Simulation summary

According to LAK, YCuTl5 in P4/mmm has a N(E) within ~0.2 eV of EF of 0.501 states/eV per atom.